DFT results

ZrFe₂Sb (zirconium iron antimonide) (P6₃/mmc, #194) by PET-OMat-S (machine-learned potential) (remark: not the ground state) -> lowest q = 0 optical phonon frequency ν_opt (minus sign if imaginary) 88.31 cm^-1
C₄H₅BrN₂O (P-1, #2), at 1 GPa by rVV10 -> lowest q = 0 optical phonon frequency ν_opt (minus sign if imaginary) 40.04 cm^-1
Ta₄Mo₃ intermetallic (I4/mmm, #139) by PET-MAD-S 1.6 (machine-learned potential) -> lowest q = 0 optical phonon frequency ν_opt (minus sign if imaginary) 64.36 cm^-1
PtNi₄ intermetallic (I4/mmm, #139) by DFT (PBEsol) -> lowest q = 0 optical phonon frequency ν_opt (minus sign if imaginary) 101.3 cm^-1
ScAuGa intermetallic (P-6m2, #187) by DFT (PBEsol) -> lowest q = 0 optical phonon frequency ν_opt (minus sign if imaginary) 87.88 cm^-1, reflectance R at λ = 589 nm 47.47 %, RI at 589 nm 2.531, optical constant k at λ = 589 nm 2.608, optical constant k at λ = 193 nm 2.253
Al₃CuP₂S₂ (P-4m2, #115) by MACE-MPA-0 (machine-learned potential) -> lowest q = 0 optical phonon frequency ν_opt (minus sign if imaginary) 70.04 cm^-1
ordered Cd₀.₈Hg₀.₂S₀.₂Te₀.₈ (R3m, #160) by DFT (PBEsol) -> lowest q = 0 optical phonon frequency ν_opt (minus sign if imaginary) 17.84 cm^-1
C₃₂H₃₄N₂O₂S₂ (P-1, #2), at 1.5 GPa by HSE06+D3(BJ) (remark: doubtful: the cell isn't fully relaxed) -> lowest q = 0 optical phonon frequency ν_opt (minus sign if imaginary) 40.74 cm^-1
Sc₂CuIn₃ intermetallic (P3m1, #156) by DFT (PBEsol) -> lowest q = 0 optical phonon frequency ν_opt (minus sign if imaginary) 82.71 cm^-1
MnIr₈ intermetallic (I4/mmm, #139) by DFT (PBEsol) -> lowest q = 0 optical phonon frequency ν_opt (minus sign if imaginary) 111.1 cm^-1
Sc₃O (scandium oxide) (P6₃/mcm, #193) by DFT (PBEsol) -> lowest q = 0 optical phonon frequency ν_opt (minus sign if imaginary) 165.3 cm^-1
Pt6AgAuZn4 (I4/mmm) by PET-OMat-S (machine-learned potential) -> lowest q = 0 optical phonon frequency ν_opt (minus sign if imaginary) 53.78 cm^-1